formula & space group & functional & result & experiment \\
\hline
Pb$_{2}$Ba$_{3}$Si$_{3}$O$_{11}$ & P-6 & DFT-r2SCAN & density 5.43 g/cm^3; ΔE vs. competing phases 18 meV per atom; cohesive energy per atom 5.80 eV/atom & - \\
Bi2Te3-type indium(III) telluride & - & rev-vdW-DF2 & density 6.61 g/cm^3; ΔE vs. competing phases 24 meV per atom; electronic density of states at the Fermi level N(E$_{F}$) 0.25 per eV per atom & In2Te3 (F-43m): density = 5.8 g/cm³ \\
Zr$_{2}$N & P4$_{2}$/mnm & DFT-PBEsol & density 6.91 g/cm^3; ΔE vs. competing phases -32 meV per atom; electronic density of states at the Fermi level N(E$_{F}$) 0.49 per eV per atom & - \\
Sn$_{3}$Co$_{4}$MnTi$_{3}$Sb & P-43m & DFT-r2SCAN & density 7.44 g/cm^3; ΔE vs. competing phases 111 meV per atom; cohesive energy per atom 4.33 eV/atom; electronic density of states at the Fermi level N(E$_{F}$) 0.76 per eV per atom & - \\
VCu$_{3}$TeS$_{3}$ & R3m & DFT-r2SCAN & density 4.64 g/cm^3; ΔE vs. competing phases -3 meV per atom; cohesive energy per atom 4.05 eV/atom & - \\
SrZn2Sb2 & Pnma & r²SCAN+rVV10 & density 5.90 g/cm^3; cohesive energy per atom 2.76 eV/atom & - \\
Zr$_{3}$Te$_{4}$ & R3m & r²SCAN+rVV10 & density 6.90 g/cm^3; ΔE vs. competing phases 62 meV per atom; cohesive energy per atom 5.01 eV/atom; electronic density of states at the Fermi level N(E$_{F}$) 0.43 per eV per atom & - \\
Al$_{2}$PdRu & P4/mmm & DFT-r2SCAN & density 8.02 g/cm^3; ΔE vs. competing phases -6 meV per atom; cohesive energy per atom 5.29 eV/atom; electronic density of states at the Fermi level N(E$_{F}$) 0.18 per eV per atom & - \\
VGe & Pnma & DFT-r2SCAN & density 6.90 g/cm^3; ΔE vs. competing phases 154 meV per atom; cohesive energy per atom 4.44 eV/atom; electronic density of states at the Fermi level N(E$_{F}$) 0.17 per eV per atom & - \\
SnInNb$_{5}$Ta & Pmm2 & DFT-r2SCAN & density 9.77 g/cm^3; ΔE vs. competing phases 46 meV per atom; cohesive energy per atom 5.84 eV/atom; electronic density of states at the Fermi level N(E$_{F}$) 1.29 per eV per atom & - \\
HgTaSe2 & P-6m2 & r²SCAN+rVV10 & density 9.30 g/cm^3; ΔE vs. competing phases 27 meV per atom; cohesive energy per atom 4.30 eV/atom; electronic density of states at the Fermi level N(E$_{F}$) 0.32 per eV per atom & - \\
Sc4Zr2SiS5 & C2/m & DFT-r2SCAN & density 4.17 g/cm^3; ΔE vs. competing phases 111 meV per atom; cohesive energy per atom 5.69 eV/atom; electronic density of states at the Fermi level N(E$_{F}$) 0.27 per eV per atom & - \\
InCd & R-3m & r²SCAN+rVV10 & density 7.98 g/cm^3; ΔE vs. competing phases 24 meV per atom; cohesive energy per atom 1.96 eV/atom; electronic density of states at the Fermi level N(E$_{F}$) 0.32 per eV per atom & - \\
palladium dioxide (PdO$_{2}$) & Pnnm & DFT-r2SCAN & density 7.33 g/cm^3; ΔE vs. competing phases -19 meV per atom; cohesive energy per atom 3.71 eV/atom & PdO2 (rutile, P42/mnm): density = 7.44 g/cm³ (powder, pycnometric) \\
TiRb$_{2}$As$_{2}$ & Ibam & r²SCAN+rVV10 & density 3.66 g/cm^3; ΔE vs. competing phases -58 meV per atom; cohesive energy per atom 3.34 eV/atom & - \\
BaSnSb2 & I-42d & r²SCAN+rVV10 & density 5.53 g/cm^3; ΔE vs. competing phases 117 meV per atom; cohesive energy per atom 3.36 eV/atom; electronic density of states at the Fermi level N(E$_{F}$) 0.06 per eV per atom & - \\
MgCaNaSbO & Pmmm & r²SCAN+rVV10 & density 3.97 g/cm^3; ΔE vs. competing phases 217 meV per atom; cohesive energy per atom 3.74 eV/atom & - \\
W3MoOs4 & Pmm2 & DFT-r2SCAN & density 19.57 g/cm^3; ΔE vs. competing phases 148 meV per atom; cohesive energy per atom 7.64 eV/atom; electronic density of states at the Fermi level N(E$_{F}$) 0.97 per eV per atom & - \\
Al$_{2}$IrOs & Fm-3m & DFT-r2SCAN & density 13.52 g/cm^3; ΔE vs. competing phases 3 meV per atom; cohesive energy per atom 6.39 eV/atom; electronic density of states at the Fermi level N(E$_{F}$) 0.40 per eV per atom & - \\
CdSeS & P2$_{1}$3 & r²SCAN+rVV10 & density 5.46 g/cm^3; ΔE vs. competing phases 51 meV per atom; cohesive energy per atom 2.84 eV/atom & - \\
LaPdO2 & P4/mmm & DFT-r2SCAN & density 8.03 g/cm^3; ΔE vs. competing phases 344 meV per atom; cohesive energy per atom 5.59 eV/atom; electronic density of states at the Fermi level N(E$_{F}$) 0.27 per eV per atom & - \\
BS & P63/mmc & optB86b-vdW & density 2.60 g/cm^3; ΔE vs. competing phases 9 meV per atom & - \\
HfNb5Mo6 & P-3m1 & DFT-PBEsol & density 10.23 g/cm^3; electronic density of states at the Fermi level N(E$_{F}$) 0.69 per eV per atom & - \\
NbInO$_{3}$ & R3m & DFT-r2SCAN & density 6.19 g/cm^3; ΔE vs. competing phases 180 meV per atom; cohesive energy per atom 5.64 eV/atom & - \\